First-principles data

Compound & Symmetry & Theory & Energy of mixing from BeZnTe2 and MgZnTe2 in the Pmn21 structure [meV/atom] \\
\hline
monoclinic MgBeZn2Te4 & Pm, no. 6 & HSE06 & 16.92 \\